formula, symmetry, case, theory, result
Ga₃K, "I4̄m2, no. 119", evaluated at temperature T = 600 K, r²SCAN, phononic part of the thermal conductivity 0.75 W/(m·K); kL (no isotope scattering) 0.75 W/(m·K); phonon thermal conductivity κph in grains of size 100 nm 0.66 W/(m·K); lattice thermal diffusivity (D_lat) 0.44 mm²/s; isochoric heat capacity Cv 1.72 MJ/(m³ K); heat-capacity-weighted anharmonic phonon linewidth as a percentage of frequency 6.6
Pd₂BiLiO₄, "P4/nmm, no. 129", evaluated at temperature T = 300 K, r²SCAN, "κ_lat (a axis) 16 W/(m·K); κL,b 16 W/(m·K); κ_lat (c axis) 7.2 W/(m·K)"
ZrCoSbO₆, "P4₂nm, no. 102", evaluated at temperature T = 600 K, r2SCAN+U, phononic part of the thermal conductivity 4.3 W/(m·K); kL (no isotope scattering) 4.3 W/(m·K); phonon thermal conductivity κph in grains of size 100 nm 3.5 W/(m·K); lattice thermal diffusivity (D_lat) 1.3 mm²/s; isochoric heat capacity Cv 3.31 MJ/(m³ K); heat-capacity-weighted anharmonic phonon linewidth as a percentage of frequency 4.5
TmTlS₂, "R3̄m, no. 166", evaluated at temperature T = 300 K, r2SCAN+rVV10, "κ_lat (a axis) 2.3 W/(m·K); κL,b 2.3 W/(m·K); κ_lat (c axis) 1.3 W/(m·K)"